Task: estimate the HSE result for H_i near HfO2/In-terminated InP(001) (6.2 Å into the InP from interface 2, the lower cation-terminated (001) face of InP against HfO2, bonded to 1 P at charge +1, bonded to 1 In at charge -1) (remark: one site in one model; one charge is only metastable; its depth differs with its charge; this method missed its lab check; includes rebonding).
Answer: vertical level above valence band of InP (charge 0 to +1) 0.80 eV, relaxation energy after the vertical transition (charge 0 to +1) 0.87 eV and mass-weighted displacement ΔQ between the charge states (+1/0) 12.8 amu^½ Å

Task: estimate the HSE result for V_In near the Al2O3/In-terminated InP(001) interface (9.4 Å into the InP from interface 2, the lower cation-terminated (001) face of InP against Al2O3, at a site bonded to 4 P) (remark: one site in one model; a metastable level; the defect moves or rebonds away from this site; this method missed its lab check; includes rebonding).
Answer: vertical level above valence band of InP (charge 0 to -1) 1.58 eV, relaxation energy after the vertical transition (charge 0 to -1) 0.28 eV, vertical level above valence band of InP (charge -1 to 0) 1.03 eV, relaxation energy after the vertical transition (charge -1 to 0) 0.28 eV and mass-weighted displacement ΔQ between the charge states (0/-1) 5.0 amu^½ Å